First-principles data

We ran HSE06 hybrid DFT on the neutral palladium vacancy in Fe₂RhPd (space group P4/mmm) (supercell of 32 atoms) (remark: doubtful: the cells may be in different spin or electronic states, so their differences needn't come from the stated change) and found that its density of states within about 0.4 eV of the Fermi level is 0.377 states/eV per atom and its net spin moment of the cell is 0.001 μB. We ran HISS on a neutral Ru vacancy in V5RuSi2 (space group P-4m2) (32-atom cell) and found that its density of states within about 0.4 eV of the Fermi level is 0.410 states/eV per atom. When a tungsten atom occupying a hafnium lattice site in ordered Hf₀.₅Ti₀.₅Ga (space group P4/mmm) (1 out of 8) is calculated with r2SCAN meta-GGA, the density of states within about 0.4 eV of the Fermi level is 0.567 states/eV per atom. When a mercury atom occupying a gallium lattice site (next to 3 Pd, 2 Pt and 6 Ti) in Ti₂PtPdGa₂ (space group P-6m2) (dopant: Hg, 6.25%) is calculated with SCAN+rVV10, the density of states within about 0.4 eV of the Fermi level is 0.607 states/eV per atom. We ran HSE06 hybrid DFT on Pd₇SeTe₈ (space group C2/m) (middle dopant–dopant configuration) and found that its density of states within about 0.4 eV of the Fermi level is 0.431 states/eV per atom. When a neutral O interstitial in TiPt (space group P4/mmm) (32-atom cell) is calculated with AM05, the density of states within about 0.4 eV of the Fermi level is 0.955 states/eV per atom. We ran r2SCAN+rVV10 on Sc₃Ni₄Ge₄ (space group Immm) and found that its density of states within about 0.4 eV of the Fermi level is 0.503 states/eV per atom. We ran HSE06 hybrid DFT on a copper atom occupying a manganese lattice site in MnFeSi₂ (space group Fm-3m) (1 out of 8) and found that its density of states within about 0.4 eV of the Fermi level is 0.163 states/eV per atom. When a neutral Se-on-As antisite (site 2 of 2) in Y4BiAs2Se (space group P2/m) (32-atom cell) is calculated with HSE06 hybrid DFT, the density of states within about 0.4 eV of the Fermi level is 0.261 states/eV per atom. When Sn₃TiTe₈ (space group R-3m) is calculated with HSE06+D3(BJ), the density of states within about 0.4 eV of the Fermi level is 0.434 states/eV per atom. When a neutral interstitial hydrogen atom in Y₅SnTe₄ (space group I4/m) (supercell of 30 atoms) is calculated with MS-B86bl, the density of states within about 0.4 eV of the Fermi level is 0.437 states/eV per atom. We ran r2SCAN+SOC on a tellurium atom occupying a phosphorus lattice site (4-fold site) in beta-WP₂ (1 out of 24) and found that its density of states within about 0.4 eV of the Fermi level is 0.178 states/eV per atom.